Calculations on an O atom (in C5H5FeO3; bonded to O and C; one of 2 alike) of the adsorbed product of the step O-Fe(C5H5)* + O3 → O-Fe(C5H5O3)* (earlier: FeCp2 binds at O-H and loses Cp as CpH) on (101) face of alpha-cristobalite SiO2 carrying 4.9 hydroxyls per square nanometre as single silanols (areal coverage of 0.61 per square nanometer) with r2SCAN ΔSCF on r2SCAN+rVV10 geometries (remark: its lab check passed, but had no case like this; the product may have lower forms) yield an O 1s initial-state shift vs. the substrate line of 1.60 eV.